We ran r²SCAN on Y2PdPt4Si3 [P-4m2] and found that its interband ε2 (3 eV) is 9.6 and its interband ε2 (5 eV) is 7.9.